{"compound": "In₂GaBP₄", "space_group": "Pm, No. 6", "system": "arsenic substitutional on phosphorus (site 4 of 4), 1/16 substitution", "method": "AM05", "remark": "doubtful: it includes the strain energy of another functional's geometry", "substitution energy [eV]": -0.19}
{"compound": "Sb₄TeSe₅", "space_group": "Cm, No. 8", "method": "BEEF-vdW", "mean electron mass [m_e]": 0.19}
{"compound": "LiAgSb₂O₄", "space_group": "Pm, No. 6", "method": "vdW-DF2", "hole mass (harmonic mean over directions) [m_e]": 4.015}
{"compound": "CsRbCdSnTe₄", "space_group": "I222, No. 23", "method": "LC-ωPBE", "computed band gap [eV]": 6.06}
{"compound": "cubic Gd₂O₃", "system": "cadmium substitutional on gadolinium (site 2 of 2), 1/16 substitution", "method": "DFT-PBEsol", "lattice constant a [Å]": 10.70, "mean distance from the doped site to its 6 nearest neighbours [Å]": 2.367, "change in volume per atom [%]": -0.513}
{"compound": "Sc₃ZnN(10-10) surface", "space_group": "R-3c, No. 167", "system": "5.3 Å thin film", "method": "DFT-HSE06", "work function [eV]": 3.15}
{"compound": "Y₄PtGa₃", "space_group": "Cm, No. 8", "system": "neutral platinum-on-yttrium antisite (next to 5 Ga and 2 Pt), 32-atom supercell, elemental reference states", "method": "DFT-PBEsol", "remark": "doubtful: it relaxed to a cell whose proportions differ from the given one's by over 8%", "defect formation energy [eV]": 0.78}
{"compound": "In₂GaP₃", "space_group": "R3, No. 146", "system": "neutral phosphorus monovacancy (site 1 of 4), 24-atom supercell, elemental reference states", "method": "DFT-PBEsol", "remark": "doubtful", "defect formation energy [eV]": 1.93}
{"compound": "ScFe₄As₂", "space_group": "P4₂/mnm, No. 136", "method": "DFT-PBEsol", "density of states within about 0.4 eV of the Fermi level [states/eV per atom]": 0.999, "spin polarisation near the Fermi level [%]": 3.14, "shear modulus (Hill average) [GPa]": 78.64, "Young's modulus (Hill average) [GPa]": 204.7, "elastic constant C11 [GPa]": 267.6, "elastic constant C12 [GPa]": 151.3}
{"compound": "Ti₄MoNi(110) surface", "space_group": "P4/mmm, No. 123", "system": "8.7 Å thin film", "method": "mBEEF", "remark": "doubtful: it includes the strain energy of another functional's geometry", "surface energy [J/m2]": 1.86}
{"compound": "Ga₂Al₂TeSeS₂", "space_group": "Pm, No. 6", "method": "r2SCAN+D3(BJ)", "energy of mixing from GaAlTeS and GaAlSeS in the P3m1 structure [meV/atom]": 1.894}
{"compound": "Al₂GaS₃", "space_group": "C2/m, No. 12", "method": "rev-vdW-DF2", "hole mass (harmonic mean over directions) [m_e]": 1.797, "energy of mixing from GaS and AlS in the C2/m structure [meV/atom]": -9.764}
{"compound": "RuPtNi2", "space_group": "P4/mmm", "method": "PET-OMat-S (machine-learned potential)", "remark": "without LO-TO splitting", "top optical phonon [cm-1]": 257}
{"compound": "Sr9CaSi6", "space_group": "C2/m", "system": "Ba substituting for Sr (4-fold site), 1 in 18", "method": "DFT-r2SCAN", "substitution energy [eV]": 0.31}
{"compound": "AuCoF6", "space_group": "P-1", "method": "LDA+U", "net moment [μB/atom]": 0.50}
{"compound": "VPt₂S₄Te₂", "space_group": "C2/m, No. 12", "system": "two-dimensional (2D) nanosheet, 2 layers thick", "method": "r2SCAN+D3(BJ)", "remark": "doubtful", "spin polarisation near the Fermi level [%]": 68.45}
{"compound": "Ti₆CSb₂", "space_group": "P-62m, No. 189", "system": "neutral interstitial nitrogen atom, 27-atom supercell, elemental reference states", "method": "DFT-r2SCAN", "defect formation energy [eV]": -1.82}
{"compound": "Nb5Te4", "space_group": "I4/m", "system": "(110) surface, 7.3 Å film", "method": "DFT-r2SCAN", "work function [eV]": 3.79}
{"compound": "LaYRhCu", "space_group": "F-43m", "system": "(110) surface, 9.9 Å film", "method": "DFT-r2SCAN", "surface energy [J/m2]": 0.88}
{"compound": "BaMgBiF", "space_group": "P4/nmm, No. 129", "system": "chlorine substitutional on fluorine, 1/8 substitution", "method": "SevenNet-l3i5 (machine-learned potential)", "substitution energy [eV]": 2.10}
{"compound": "NiSb₂O₆(100) surface", "space_group": "P4₂/mnm, No. 136", "system": "9.3 Å thin film", "method": "PBEsol+DMFT", "largest lasting moment of a d shell in the paramagnet [μB]": 1.887, "largest instantaneous moment of a d shell [μB]": 1.921}
{"compound": "Rh₂NiAl₃(110) surface", "space_group": "P4/mmm, No. 123", "system": "8.4 Å thin film", "method": "DFT-HSE06", "work function [eV]": 4.81}
{"compound": "Au₅Cu₄Al", "space_group": "P4/mmm, No. 123", "system": "neutral gold-on-copper antisite (next to 1 Al, 8 Au and 5 Cu), 40-atom supercell, elemental reference states", "method": "DFT-r2SCAN", "defect formation energy [eV]": 0.23}
{"compound": "RhSn", "space_group": "P63/mmc", "system": "(10-10) surface, 10.1 Å film", "method": "r2SCAN+SOC", "work function [eV]": 4.26}